compound & symmetry & case & theory & remark & work function φ [eV] \\
\hline
Pd2AuSn4 & R-3m & (10-11) surface, 3.7 Å film & optPBE-vdW & - & 4.4 \\
IrNi$_4$ intermetallic & - & (100)-oriented slab, ~8 Å thick ({310} of the parent cubic lattice), outermost Ni replaced by Cu & HISS & doubtful & 4.5 \\
Ba2Sr4Bi3O2 & I4/mmm & (100) surface, 7.6 Å film & HSEsol & - & 3.0 \\
TiMo$_2$ intermetallic & - & (110)-oriented slab, approximately 11 Å thick, with Nb on the outermost Ti sites & HSE12s+SOC & - & 4.6 \\
Ca$_4$Pt$_2$Pd intermetallic & - & (0001)-oriented slab, thickness t ≈ 8 Å (ordered-cell indices) & mBEEF & - & 2.5 \\
Ti$_2$ZnAl$_3$ intermetallic & #65 & (100) face, 3.8 Å thick & HSE12s & - & 4.1 \\
LaAg$_2$Al$_2$ intermetallic & #129 & (100) face, 11.0 Å thick & HSE06 & - & 3.7 \\
nickel gallium selenide Ni$_5$GaSe$_2$ & - & neutral vacancy on the Se sublattice in a sheet, supercell size: 32 atoms & r2SCAN & doubtful & 5.1 \\